First-principles data

LAK on r2SCAN geometries run on amorphous Ga-Zn oxide (Ga:Zn = 1:2), O atom (bonded to 1 Ga and 3 Zn; 3.18 Å from the defect) at an O vacancy holding one H (charge +1; as H on metal; the missing O was bonded to 1 Ga and 3 Zn; nearest metals Ga at 1.8 Å, Zn at 2.0 Å, Zn at 2.3 Å, Zn at 3.1 Å and Ga at 3.4 Å) (remark: such values missed their lab check; a learned potential made the glass; includes a lasting rearrangement of the glass) finished: ¹⁷O QCC (C_Q) = -2.01 MHz
LAK on r2SCAN geometries run on amorphous In-Zn mixed oxide with a molar In-to-Zn ratio of 1:1, O atom (bonded to 2 In and 2 Zn at 2.00 to 2.16 Å), melt-quench model no. 5, without defects (remark: such values missed their lab check; a learned potential made the glass) finished: ¹⁷O QCC (C_Q) = 2.78 MHz
r2SCAN run on amorphous InGaZnO_x (In/Ga/Zn molar ratio 1/3/6), O atom (bonded to 2 Ga and 1 Zn; 4.00 Å from the defect) at an O vacancy holding one H (charge +1; as H on metal; the missing O was bonded to 1 Ga and 3 Zn; nearest metals Zn at 1.6 Å, Ga at 2.3 Å, Zn at 2.5 Å, Ga at 3.0 Å and Zn at 3.2 Å) (remark: such values missed their lab check; a learned potential made the glass) finished: ¹⁷O QCC (C_Q) = 5.29 MHz, quadrupole asymmetry parameter η = 0.75
HSE06 on r2SCAN geometries run on amorphous In-Ga-Zn oxide (In:Ga:Zn = 3:1:1), O atom (bonded to 4 In; 3.60 Å from the defect) at an O vacancy with one H 2.7 Å away (charge -1; as H on metal; the missing O was bonded to 4 In; the metals nearest to the vacant site are In at 1.9 Å, In at 2.3 Å, In at 2.6 Å, In at 2.7 Å and In at 2.8 Å) (remark: such values missed their lab check; a learned potential made the glass; it may ionize in a larger cell; metals trap two of the electrons, and in HSE06 such forms are almost never as stable as charge +1) finished: ¹⁷O QCC (C_Q) = -1.64 MHz
r2SCAN run on amorphous In-Zn oxide (In:Zn = 5:1), O atom (bonded to 3 In; to 4 In without the defect; 2.58 Å from the defect) at an O vacancy holding one H (charge +1; as H on metal; the missing O was bonded to 2 In and 1 Zn; nearest metals Zn at 1.9 Å, In at 2.2 Å, In at 2.6 Å, Zn at 2.7 Å and In at 3.3 Å) (remark: such values missed their lab check; a learned potential made the glass; includes a lasting rearrangement of the glass) finished: ¹⁷O QCC (C_Q) = 5.43 MHz, quadrupole asymmetry parameter η = 0.19
LAK on r2SCAN geometries run on amorphous Ga-Zn oxide (Ga:Zn = 5:1), O atom (neighbours Ga at 1.84 Å (which has 4 O), Ga at 1.89 Å (4 O), Ga at 1.96 Å (4 O); 1.68 Å from the defect) at an O vacancy holding two H (charge 0; as two H on metals; the missing O was bonded to 3 Ga; nearest metals Ga at 1.7 Å, Ga at 1.9 Å, Ga at 2.0 Å, Ga at 3.2 Å and Zn at 3.2 Å) (remark: such values missed their lab check; a learned potential made the glass; includes a lasting rearrangement of the glass) finished: ¹⁷O QCC (C_Q) = 6.76 MHz, quadrupole asymmetry parameter η = 0.39
r2SCAN run on amorphous InGaZnO_x (In/Ga/Zn molar ratio 3/2/1), O atom (bonded to 3 In and 1 Ga; 3.64 Å from the defect) at an O vacancy (charge +2; the missing O was bonded to 3 In and 1 Ga; nearest metals In at 2.3 Å, In at 2.4 Å, Ga at 2.4 Å, In at 2.5 Å and Ga at 3.7 Å) (remark: such values missed their lab check; a learned potential made the glass) finished: ¹⁷O QCC (C_Q) = 4.27 MHz, quadrupole asymmetry parameter η = 0.53
LAK on r2SCAN geometries run on amorphous InGaZnO_x (In/Ga/Zn molar ratio 1/2/1), O atom (bonded to 2 In and 1 Ga at 1.87 to 2.10 Å), melt-quench model no. 5, without defects (remark: such values missed their lab check; a learned potential made the glass) finished: ¹⁷O QCC (C_Q) = 5.14 MHz
r2SCAN run on amorphous In-Zn mixed oxide with a molar In-to-Zn ratio of 1:5, O atom (bonded to 1 In and 3 Zn; 2.85 Å from the defect) at an O vacancy holding two H (charge 0; as two H on metals; the missing O was bonded to 4 Zn; nearest metals Zn at 1.9 Å, Zn at 1.9 Å, Zn at 2.3 Å, Zn at 2.4 Å and Zn at 3.1 Å) (remark: such values missed their lab check; a learned potential made the glass) finished: ¹⁷O QCC (C_Q) = 2.96 MHz, quadrupole asymmetry parameter η = 0.77
LAK on r2SCAN geometries run on amorphous Ga-Zn mixed oxide with a molar Ga-to-Zn ratio of 1:1, O atom (bonded to 1 Ga and 2 Zn at 1.83 to 1.92 Å), melt-quench model no. 7, without defects (remark: such values missed their lab check; a learned potential made the glass) finished: ¹⁷O QCC (C_Q) = 4.80 MHz
LAK on r2SCAN geometries run on amorphous InGaZnO_x (In/Ga/Zn molar ratio 2/3/1), O atom (bonded to 3 In and 1 Zn; 3.00 Å from the defect) at interstitial H (charge +1; as a hydroxyl; nearest metals Ga at 2.6 Å, Zn at 2.6 Å, In at 2.7 Å, In at 2.7 Å and In at 2.7 Å) (remark: such values missed their lab check; a learned potential made the glass; the structure isn't a minimum in HSE06; includes a lasting rearrangement of the glass) finished: ¹⁷O QCC (C_Q) = -1.88 MHz
r2SCAN run on amorphous In-Ga oxide (In:Ga = 1:5), O atom (of a hydroxyl; neighbours Ga at 1.93 Å (which has 4 O), In at 2.16 Å (6 O); H at 0.979 Å; 0.98 Å from the defect) at interstitial H (charge -1; as a hydroxyl; nearest metals In at 2.5 Å, Ga at 2.6 Å, Ga at 2.6 Å, In at 3.0 Å and Ga at 3.2 Å) (remark: such values missed their lab check; a learned potential made the glass; metals trap two of the electrons, and in HSE06 such forms are almost never as stable as charge +1) finished: ¹⁷O QCC (C_Q) = 6.46 MHz, quadrupole asymmetry parameter η = 0.67